DFT results

γ-triphosphorus pentanitride [#44] ((001)-plane biaxial strain: +2.4%) was studied in PBEsol, where its maximum distance from N to its first-shell neighbors equals 1.775 Å and its ε_⊥ (normal to the (001) plane) equals -0.760 %.
Within rev-vdW-DF2, Si6Ge5Sn [#156] (-2% axial strain in the [0001] direction) is found to have an electronic DOS in a window of about ±0.4 eV centered on the Fermi energy of 0.066 states/eV per atom.
Sr2GaMnO5F [Pmmm] was studied in PET-OMat-S (machine-learned potential) (remark: not the ground state), where its atomic volume equals 12.1 Å³ per atom.
Si3C2Ge [P63mc] was studied in PET-OMat-S (machine-learned potential), where its elastic tensor component C44 equals 56.05 GPa.
PbSnSSe [#160] was studied in PBE (remark: doubtful: it includes the strain energy of another functional's geometry), where its ΔE_f equals -0.47 eV per atom.
Measurements on unstrained Mg2SiO4 (forsterite, Pnma) find a band gap of 8.7 eV (300 K, normal-incidence specular reflectance). magnesium orthosilicate (Mg2SiO4) [#227] ((001)-plane biaxial strain: -2%) was studied in PBE, where its calculated lowest direct bandgap equals 5.149 eV.
SiTeO4 [#65] was studied in HSE06@PBE, where its calculated band gap E_g equals 1.17 eV.
indium bismuthide (InBi) [#129] (+2.4% [001] uniaxial strain, lateral dimensions fixed) was studied in PBE+D3(BJ) (remark: doubtful: the pseudopotential, basis or grid may have caused an error; without LO-TO splitting), where its top zone-centre optical mode equals 123 cm⁻¹.